DFT results

crystal & space group & system & method & computed electronic band gap [eV] \\
\hline
Rb$_2$ZrCl$_2$Br$_4$ & C2/m, no. 12 & -2% [010] uniaxial strain & TASK & 3.8 \\
Mg$_2$LiGaS$_4$ & I$\bar{4}$2m, no. 121 & - & HSE & 4.4 \\
Ca4Pd4MgZn & C2/m & - & r²SCAN & 0.0 \\
CsCu2Cl2I & P21/m & - & DD-RSH-CAM & 5.4 \\
KLaTi$_2$O$_6$ & Imm2, no. 44 & - & r²SCAN & 2.4 \\
Na$_2$TlInF$_6$ & R3, no. 146 & shear strain of +1.5% between the [0001] and [11$\bar{2}$0] directions & HSE & 5.2 \\
L12 Ni3Fe & Pm-3m & +2.4% biaxial strain in the (001) plane, other dimensions held & HSE & 0.0 \\
K2Na2ZrS3Se & Cm & - & r²SCAN & 3.5 \\
CdGaSbS & R3m, no. 160 & - & HSE & 0.9 \\
Au2CdSnS3Se & Cm & on the lattice of Ag2CdSnS3Se & r²SCAN+D3(BJ) & 0.5 \\
Li$_2$HgSiSe$_2$Te$_2$ & Fmm2, no. 42 & - & optB88-vdW & 0.5 \\
ZrTiPd & P4/nmm & - & PBEsol+DMFT & 0.0 \\
Al$_2$InGa$_2$As$_5$ & Cm, no. 8 & +2.4% (010) biaxial strain & HSE & 1.1 \\
BaSrBiSbO$_6$ & Cm, no. 8 & - & HSE & 3.0 \\
ordered Sn$_{0.125}$Si$_{0.375}$Ge$_{0.5}$ & Pm, no. 6 & - & HLE17 & 0.5 \\
HfTa$_2$ & P$\bar{6}$m2, no. 187 & - & HSE & 0.0 \\